As2Se5 (No. 43) by DFT-PBEsol -> V/N 37 Å³ per atom
AgCuSn (No. 187) by DFT-HSE06 -> V/N 19 Å³ per atom
Mg3Zn3S2Se4 (Cm) by DFT-HSE06 -> V/N 24 Å³ per atom
PdNiBi (No. 189) by r2SCAN+rVV10 -> V/N 17 Å³ per atom
Al5P2As3 (No. 119) by DFT-PBEsol -> V/N 22 Å³ per atom
CsIF6 (No. 148), under biaxial strain of +2% in the (10-10) plane by DFT-PBEsol -> V/N 20 Å³ per atom
B20 CoSi (No. 198), [111] axis strained uniaxially by -1.5% by DFT-HSE06 -> V/N 10 Å³ per atom
YInGaAlN4 (No. 6) by PET-OMAD-S (machine-learned potential) -> V/N 13 Å³ per atom